Crystal & Case & Theory & Remark & Result \\
\hline
protonation of adsorbed acac by H$_{2}$O* to form Hacac* and OH* on Ru(10$\bar{1}$1) & Hacac: acetylacetone (enol), acac: acetylacetonate & optB88-vdW//rev-vdW-DF2 & the same calculation in rev-vdW-DF2 missed its lab check; the saddle is mainly another motion than the bond's breaking & barrier height from the separately adsorbed reactants 0.47 eV \\
an O vacancy near the interface of amorphous Al2O3 on β-Ga2O3(-201) & 1.1 Å into the β-Ga2O3 from interface 1 & r²SCAN & one site in one model; shallow levels aren't counted & stable charge with the Fermi level at the VBM of β-Ga2O3 2 e; stable charge with the Fermi level at the CBM of β-Ga2O3 0.00 e \\